formula & symmetry & case & functional & remark & result \\
\hline
nitrogen-vacancy–hydrogen complex near the interface of Al$_2$SiO$_5$-capped GaN(0001) & - & Ga-face GaN(0001)/Al$_2$SiO$_5$, interface no. 1, 1.5 Å on the GaN side & DFT-HSE06 & one site in one model; its depth differs with its charge & total spin magnetic moment (q = -1) 1 μ_B; minimum bond length at the H atom (H–Ga bond), charge state -1 1.615 Å; q$_{IAO}$(H), charge state -1 -0.13 e; largest local magnetic moment by Hirshfeld analysis, on Ga, charge state -1 0.24 μ_B \\
amorphous In-Ga-Zn oxide (In:Ga:Zn = 4:2:3) & - & Ga atom (bonded to 4 O; to 5 O without the defect; 3.14 Å from the defect) at interstitial H (charge -1; as H on metal; nearest metals Zn at 1.6 Å, In at 2.0 Å, Zn at 2.7 Å, Zn at 2.8 Å and Zn at 3.1 Å) & LAK on r2SCAN geometries & such values missed their lab check; a learned potential made the glass; usually not the lowest form at this charge; includes a lasting rearrangement of the glass & nuclear quadrupole coupling constant C_Q of ⁷¹Ga 20.8 MHz \\
F absorbed interstitially just beneath the RuAl(110) surface with Al/Ru termination & - & weakest-bound F at 5.3 atoms/nm² (4/cell), most stable subsurface site at depth ≤ 2.15 Å, others still adsorbed & rev-vdW-DF2 & - & wavenumber ν̃ of the lowest of three localised fluorine vibrations in a static lattice 249 cm⁻¹; middle of the three vibrational frequencies of F (host atoms fixed) 359 cm⁻¹; F vibrational frequency (highest of three modes, frozen lattice) 409 cm⁻¹ \\
AlGa$_7$As$_8$ & F-43m, #216 & substitutional niobium on the gallium site ($\mathrm{Nb_{Ga}}$), ordered alloy, lattice site 4a, coordination shell As ×4 at avg. 2.46 Å, best-case growth for forming this defect, Δμ(Nb) = -1.35 eV, Δμ(Ga) = -0.67 eV w.r.t. the pure elements & r2SCAN with HSE06 band edges & not checked against measurements & charge-state +2 formation energy (E$_F$ at the VB maximum) 1.99 eV; charge-state +1 formation energy (E$_F$ at the VB maximum) 2.00 eV; charge-state 0 formation energy (E$_F$ at the VB maximum) 2.35 eV; charge-state -2 formation energy (E$_F$ at the VB maximum) 6.31 eV; E$_{form}$ (E$_F$ at midgap) 2.35 eV \\
β phase of the c(4×4) reconstruction of clean AlAs(001) & - & reaction GaCl3(g) → GaCl2* + Cl* (dissociative adsorption) at the two atoms of one dimer (bare As and bare As), site on the central dimer of its block, 1.28 nm² cell & r2SCAN+rVV10 & - & out-of-plane dipole moment change per cell from the starting surface to the transition state (outward positive) -0.34 e Å; q$_{Hirshfeld}$(reacting Ga) at the TS 0.34 e; q$_{Hirshfeld}$(reacting Cl) at the TS -0.23 e; change in the outward cell dipole on forming the adsorbed products, relative to the surface before the step -0.49 e Å \\
8-formula-unit perovskite BaZrO$_3$ cell containing 1 Ca in place of Zr and 1 vacant O site & - & lowest in energy of the configurations tested, no applied stress, space group Pm, referred to pseudocubic axes a ≤ b ≤ c & DFT-PBEsol & not checked against measurements; includes local shifts around the defects & mean polar displacement Δ_Zr along a 0.015 Å; mean Zr polar displacement along the b axis 0.010 Å; mean polar off-centring of zirconium along the c axis 0.000 Å \\
ZrHfO$_4$ & Pc, #7 & tantalum-aluminum pair ($\mathrm{Ta_{Hf}}$–$\mathrm{Al_{Zr}}$), defect with net charge -2 in the polar orthorhombic polymorph, (001) planes occupied alternately by hafnium and zirconium & DFT-r2SCAN & - & QTAIM charge of a single O atom 4.2 Å away from the defect centre -1.29 e; QTAIM charge of a single Zr atom 4.5 Å away from the defect centre 2.66 e \\
polar orthorhombic (Pca21) HfO$_2$ with Ba on 6.25% of the cation sites and Nb on 12.5% of the cation sites & - & at zero stress, single quasirandom Hf$_{26}$Nb$_4$Ba$_2$O$_{64}$ supercell without domain walls, tensor axes: 1 long axis, 3 along P (P = 0 in fluorite) & r2SCAN+rVV10 & not checked against measurements & piezoelectric stress coefficient e$_{33}$ -1.40 C m⁻²; piezoelectric stress coefficient e$_{31}$ -2.29 C m⁻²; piezoelectric stress coefficient e$_{32}$ -2.13 C m⁻²; piezoelectric stress coefficient e$_{15}$ -0.38 C m⁻²; piezoelectric stress coefficient e$_{24}$ 0.56 C m⁻² \\